First-principles data

TASK gives hydrogen interstitial close to the amorphous Al2O3/amorphous InGaZn4O7 interface (1.5 Å into the amorphous Al2O3 from interface 2, bonded to 1 O at charge +1, bonded to 2 Al at charge -1) (remark: one site in one model; one charge is only metastable; its depth differs with its charge; the same calculation in HSE06 missed its lab check) an ε(+1/0) − E_VBM, a-InGaZn4O7 of 4.87 eV and an ε(+1/-1) − E_VBM, a-InGaZn4O7 of 2.63 eV.
TASK gives an O vacancy with added N near the interface of amorphous HfO2 on amorphous InGaZn4O7 (0.6 Å into the amorphous InGaZn4O7 from interface 1) (remark: one site in one model; the glass itself may hold the carrier; the same calculation in HSE06 missed its lab check) an ε(+1/-1) − E_VBM, a-InGaZn4O7 of 0.73 eV.